Simulation summary

Crystal & Space group & Functional & Result \\
\hline
Co2ErB2 & I4/mmm & DFT (r2SCAN) & formation energy -0.56 eV per atom \\
Sn7Pd5 & I4mm & DFT (r2SCAN) & states at the Fermi level per eV per atom of its element (Pd 4d) 0.18; states at the Fermi level per eV per atom of its element (Sn 5s) 0.092; states at the Fermi level per eV per atom of its element (Sn 5p) 0.30 \\
SrYPd2P2 & P-3m1 & DFT (r2SCAN) & states at the Fermi level 0.21 per eV per atom \\
Mg6CaBa & Amm2 & DFT (r2SCAN) & permittivity at 633 nm (ε1) -14; permittivity at 633 nm (ε2) 9.0 \\